Computed values

- Ca8Au3As2 in Cmmm: r2SCAN meta-GGA nearest neighbours (Ca–As) 3.05 Å, nearest neighbours (Ca–Au) 3.08 Å
- Ca$_{2}$Cl$_{6}$InLi in No. 146: r²SCAN+rVV10 electron mass (in the ab plane) 1.4 m_e, electron mass (along c) 0.82 m_e
- C$_{12}$H$_{14}$ClN$_{3}$ in No. 2: r²SCAN+rVV10 electron effective mass 2.30 electron masses
- Cl$_{8}$CsCuMn$_{2}$ in No. 147: r²SCAN+U+rVV10 electrons per atom (filled shells, Cl 3p) 5.6, band centre from the valence band top (filled shells, Cl 3p) -2.14 eV